Computed values

| crystal | system | functional | remark | result |
|---|---|---|---|---|
| amorphous InGaZnO4 | O atom (bonded to 1 In and 2 Ga at 1.81 to 2.09 Å), defect-free, quenched sample 5 | r²SCAN | such values missed their lab check; a learned potential made the glass | ¹⁷O quadrupole coupling C_Q (eQV_zz/h) 5.40 MHz; electric field gradient asymmetry parameter 0.58 |
| amorphous multicomponent oxide with In, Ga and Zn cations in a mole ratio of 1:1:2 | O atom (bonded to 1 In, 1 Ga and 1 Zn; 3.62 Å from the defect) at interstitial H (charge -1; as a hydroxyl; nearest metals Ga at 2.4 Å, In at 2.6 Å, Zn at 2.9 Å, Ga at 3.1 Å and Ga at 3.3 Å) | HSE06 on r2SCAN geometries | such values missed their lab check; a learned potential made the glass; metals trap two of the electrons, and in HSE06 such forms are almost never as stable as charge +1; includes a lasting rearrangement of the glass | ¹⁷O quadrupole coupling C_Q (eQV_zz/h) 4.41 MHz |